| formula | space group | case | functional | remark | electron affinity [eV] | lab value |
|---|---|---|---|---|---|---|
| Pb3S2Se | P21/m | (010) surface, 8.4 Å film | r²SCAN | - | 3.13 | - |
| Sr2HfS4 | Pbam | (100) surface, 10.9 Å film | optPBE-vdW | - | 4.05 | - |
| F7 Sr1 Ta1(010) surface | P2_1/m | 7.2 Å thick | GGA-PBEsol | - | 3.49 | - |
| Ba2 Se3(010) surface | Cmc2_1 | 17.6 Å thick | GGA-PBEsol | - | 2.69 | - |
| wolframite-type ScNbO4 | P2/c | (010) surface, 11.3 Å film | HSE | - | 2.75 | - |
| Ga2 Mn1 O4(110) surface | C2/m | 14.3 Å thick | DFT-LDA | not the ground state | 4.50 | - |
| F2 O6 P2 Ti1 | P-3 | 2D slab, thickness 1 layer | r²SCAN | - | 5.10 | - |
| corundum-type In2S3(10-10) surface | - | 5.7 Å thick | r²SCAN | - | 4.46 | - |
| S4 Sn1 V1 | C2/m | 2D slab, 2-layer | HSE06+D3(BJ) | doubtful | 6.22 | - |
| ordered AlP0.5Sb0.5(110) surface | Pmc2_1 | 10.6 Å thick | GGA-PBEsol | - | 3.99 | - |
| Cu1 Ir1 O4(110) surface | I4_1md | 6.6 Å thick | HISS | doubtful | 7.43 | - |
| As1 Ca2 H1(100) surface | P4/nmm | 8.7 Å thick | r²SCAN | - | 1.40 | - |
| Hg2 O3 Zn1(100) surface | Cmc2_1 | 5.3 Å thick | r²SCAN | - | 3.65 | - |
| Mg2AgInSe4 | Cm | (010) surface, 6.4 Å film | HISS | - | 3.95 | - |
| zircon-type HfSiO4(110) surface | - | 7.0 Å thick | GGA-PBEsol | - | 3.56 | - |
| Ce1 Cs2 I6(111) surface | Fm-3m | 6.8 Å thick | r²SCAN | - | 5.07 | - |
| CoSnF6 | R-3 | (10-10) surface, 6.0 Å film | r²SCAN | - | 5.75 | - |
| In1 Se1 | - | 2D slab | PBE0@PBE | - | 3.86 | - |
| MgGa2GeO6 | C2/c | (100) surface, 8.3 Å film | r2SCAN+D3(BJ) | - | 4.46 | - |
| Ge1 Ir1 Ti1(010) surface | Pnma | 7.9 Å thick | r²SCAN | - | 4.47 | - |
| In1 Sb1 Se1 | Pm | 2D slab, 2-layer | PBEsol+D3 | doubtful | 3.80 | - |
| In1 O3 Sb1 | R-3 | 2D slab, 3-layer | r²SCAN | - | 2.20 | - |
| Ag2 Ca1 S4 Sn1(100) surface | I-42m | 9.2 Å thick | HSE | - | 3.88 | - |
| Mn1 S6 Te2 | C2/m | 2D slab, 2-layer | HSEsol | - | 5.74 | - |
| InP | P42/mnm | (100) surface, 14.3 Å film | DFT-LDA | - | 4.47 | InP (F-43m): electron affinity 4.3 eV ((100) face, cleaned and annealed surface, UV photoemission) |
| Al1 As2 B1(11-20) surface | R3m | 9.2 Å thick | GGA-PBEsol | - | 4.61 | - |
| As1 In3 S1 Se2(100) surface | Pmn2_1 | 10.3 Å thick | r2SCAN+D3(BJ)-ATM | - | 4.34 | - |
| In1 S1 Sb1 | C2/m | 2D slab, 2-layer | optB86b-vdW | - | 3.96 | - |
| Cs1 La1 S1 Te1(11-20) surface | R3m | 8.9 Å thick | r²SCAN | - | 1.95 | - |
| Pt2S3Se | - | neutral S vacancy (site 1 of 3) in a sheet, 36-atom cell | r²SCAN | doubtful | 5.02 | - |
| Si(010) surface | P2_1/m | 5.8 Å slab, dangling bonds saturated with H | DFT-LDA | - | 3.16 | - |
| Ba1 Se2 Te1(001) surface | C2/c | 10.8 Å thick | GGA-PBEsol | - | 4.24 | - |